hydroxylated monoclinic HfO2(-111) slab carrying 2.3 bridging and 2.3 terminal OH groups per square nanometer, band of the O-H stretch of weakly hydrogen-bonded OH bonded to Hf (one mode per cell) at the reacting site after the step O-H* + RuCp2 → O-Ru(C5H5)* + CpH, 1.3 nm² surface cell; r2SCAN+rVV10 (remark: such values missed their lab check in r2SCAN+rVV10; the product may have lower forms; rough for a hydrogen-bonded group); Morse-corrected vibrational frequency 3582 cm^-1
Br-terminated Si(001)-(2×1), neutral Pb atom on Si's site, 2.36 nm² supercell; ωB97M-V//r2SCAN+rVV10 (remark: r2SCAN+rVV10 missed its lab check); segregation energy from the ninth to the top atomic layer, negative if favourable -0.11 eV; segregation energy from the ninth to the second atomic layer, negative if favourable -0.16 eV; segregation energy from layer 9 to layer 3 (between dimer rows), negative if favorable -0.25 eV; segregation energy from the ninth to the third atomic layer (under a dimer row), negative if favourable 0.07 eV; segregation energy from the ninth to the fourth atomic layer (between the dimer rows), negative if favourable -0.23 eV; segregation energy from the ninth to the fourth atomic layer (under a dimer row), negative if favourable 0.17 eV